{"formula": "Cd3Pb2Sn3S8", "sg": "Pmm2", "xc": "DFT-r2SCAN", "mean nearest-neighbour (NN) distance of cadmium for a coordination number of 6 [Å]": 2.838}
{"formula": "Li2CdLa3Pd3", "sg": "Amm2", "xc": "DFT-PBEsol", "mean nearest-neighbour (NN) distance of cadmium for a coordination number of 6 [Å]": 2.888}
{"formula": "CaCdCu4O6", "sg": "No. 25", "xc": "DFT-r2SCAN", "mean nearest-neighbour (NN) distance of cadmium for a coordination number of 6 [Å]": 2.363}
{"formula": "MgCd3Sn2O8", "sg": "Pm", "xc": "DFT-HSE06", "mean nearest-neighbour (NN) distance of cadmium for a coordination number of 6 [Å]": 2.343, "mean nearest-neighbour (NN) distance of magnesium for a coordination number of 6 [Å]": 2.210}
{"formula": "Sn4Cd5PbSe2Te8", "sg": "Amm2", "xc": "DFT-r2SCAN", "mean nearest-neighbour (NN) distance of cadmium for a coordination number of 6 [Å]": 3.086}